First-principles data

Calculations on Mg3HgSTe3 (space group Pmm2) (+1% uniaxial strain along [100]) with vdW-DF2 yield a direction-averaged hole mass m_h (harmonic mean) of 0.348 m₀.
With GGA-PBE, we obtain for Ga2LuAlO6 (space group R3) (+2% uniaxial strain along [0001]) a direction-averaged hole mass m_h (harmonic mean) of 2.142 m₀, a strain energy E_s of 2.733 meV per atom and a uniaxial normal stress (compression negative) of 4.307 GPa.
With GLLB-SC, we obtain for a sheet of Sn3S4Se2 a direction-averaged hole mass m_h (harmonic mean) of 0.527 m₀.
With GGA-PBE, we obtain for GeZr2O6 (space group C222, #21) (remark: doubtful) a direction-averaged hole mass m_h (harmonic mean) of 3.243 m₀.
With AM05, we obtain for Ba2MgBr6 (space group P-3m1) a direction-averaged hole mass m_h (harmonic mean) of 3.594 m₀.
Calculations on cadmium tin zinc oxide (CdSn2ZnO4) (space group P4mm, #99) with r2SCAN meta-GGA yield a direction-averaged hole mass m_h (harmonic mean) of 0.582 m₀.
Calculations on a sheet of BiSb5Se3Te6 (-0.75% uniaxial strain along a shortest lattice vector) with revPBE+D3(BJ) (remark: doubtful: the k-points may have missed a band edge, or a crossing of bands) yield a direction-averaged hole mass m_h (harmonic mean) of 0.364 m₀.
With mBJ, we obtain for MgGeO3 (space group P4mm, #99) (remark: doubtful) a direction-averaged hole mass m_h (harmonic mean) of 1.293 m₀.
With GGA-PBEsol, we obtain for gallium aluminum arsenide (Ga5AlAs6) (space group Pmm2, #25) a direction-averaged hole mass m_h (harmonic mean) of 0.096 m₀.
Calculations on ordered Ga0.5Al0.5N (space group Pm, #6) with GGA-PBE (remark: doubtful) yield a direction-averaged hole mass m_h (harmonic mean) of 0.842 m₀.
With SCAN, we obtain for Sr2PbZrO6 (space group Fm-3m) (at 5 GPa) a direction-averaged hole mass m_h (harmonic mean) of 1.267 m₀.
Calculations on ordered Hf0.4Zr0.6O2 (space group R-3m, #166) (P = 2 GPa) with GGA-PBEsol yield a direction-averaged hole mass m_h (harmonic mean) of 0.704 m₀.
With GGA-PBEsol, we obtain for indium aluminum nitride (InAl2N3) (space group Cc, #9) (biaxial ε_∥ = -1.5%, (010) plane) a direction-averaged hole mass m_h (harmonic mean) of 0.750 m₀, a strain energy E_s of 5.708 meV per atom and a mean in-plane normal stress in the tension-positive convention of -5.020 GPa.
With optB86b-vdW, we obtain for PbHfO2S (space group P4/mmm, #123) (P = 3 GPa) a direction-averaged hole mass m_h (harmonic mean) of 0.289 m₀.
Calculations on ordered MoS1.5Se0.5 (space group P21/m, #11) (+1% [010] uniaxial strain) with GFN1-xTB (tight binding) (remark: doubtful: it relaxed to a cell whose proportions differ from the given one's by over 8%) yield a direction-averaged hole mass m_h (harmonic mean) of 1.076 m₀, a strain energy E_s of 0.724 meV per atom and a uniaxial normal stress (compression negative) of 1.243 GPa.
Calculations on LuAlZrO5 (space group Amm2) (at 6 GPa) with MS2 yield a direction-averaged hole mass m_h (harmonic mean) of 1.917 m₀.
Calculations on LiSbNF (space group R3m, #160) with PBE+D3(BJ) yield a direction-averaged hole mass m_h (harmonic mean) of 1.669 m₀.
Calculations on ordered GaSe0.5S0.5 (space group P-6m2, #187) with DFT-LDA yield a direction-averaged hole mass m_h (harmonic mean) of 0.247 m₀.
With GGA-PBE, we obtain for barium strontium titanium oxide (BaSrTi2O6) (space group I4mm, #107) (+2% [100] uniaxial strain) (remark: doubtful) a direction-averaged hole mass m_h (harmonic mean) of 1.154 m₀.
Calculations on lead mercury zinc sulfide (Pb2HgZnS4) (space group Cm, #8) with DFT-LDA yield a direction-averaged hole mass m_h (harmonic mean) of 1.008 m₀.
Calculations on In4GaAlP6 (space group Cm) (+3% uniaxial strain along [100]) with GGA-PBEsol yield a direction-averaged hole mass m_h (harmonic mean) of 0.161 m₀, a strain energy E_s of 4.603 meV per atom and a uniaxial normal stress (compression negative) of 2.228 GPa.
With GGA-PBEsol, we obtain for GaAlSbAs (space group R3m, #160) a direction-averaged hole mass m_h (harmonic mean) of 0.111 m₀.
With DFT-LDA, we obtain for lithium silver chloride (Li4AgCl5) (space group R-3m, #166) (+2% [11-20] uniaxial strain) (remark: doubtful) a direction-averaged hole mass m_h (harmonic mean) of 2.268 m₀.
Calculations on CdZn4S3Se2 (space group R3m) with optB88-vdW yield a direction-averaged hole mass m_h (harmonic mean) of 0.358 m₀.
With DFT-LDA, we obtain for Cs2LiIrC6N6 (space group Fm-3m, #225) (ε_biax = +3.6% in the (001) plane, all other strains zero) (remark: doubtful) a direction-averaged hole mass m_h (harmonic mean) of 1.984 m₀.
Calculations on GaSc2BN4 (space group P3m1) with SCAN yield a direction-averaged hole mass m_h (harmonic mean) of 0.611 m₀.
Calculations on Sn3GeO8 (space group Pmmm) with GGA-PBE yield a direction-averaged hole mass m_h (harmonic mean) of 1.610 m₀.
Calculations on Ga2AlPAs2 (space group Pm, #6) (biaxial ε_∥ = -1%, (001) plane) with GGA-PBEsol yield a direction-averaged hole mass m_h (harmonic mean) of 0.167 m₀, a strain energy E_s of 2.301 meV per atom and a mean in-plane normal stress in the tension-positive convention of -1.693 GPa.
With GGA-PBEsol, we obtain for lutetium gallium aluminum oxide (Lu2GaAlO6) (space group Cm, #8) (remark: doubtful) a direction-averaged hole mass m_h (harmonic mean) of 1.074 m₀.
With GGA-PBEsol, we obtain for Pb2HfTiO6 (space group P4/mmm) (at 9 GPa) a direction-averaged hole mass m_h (harmonic mean) of 0.399 m₀.
With GGA-PBEsol, we obtain for KO3Cl (space group R3m, #160) a direction-averaged hole mass m_h (harmonic mean) of 3.256 m₀.
With GGA-PBEsol, we obtain for ordered Na0.25Li1.75O (space group P-43m, #215) (remark: doubtful) a direction-averaged hole mass m_h (harmonic mean) of 1.522 m₀.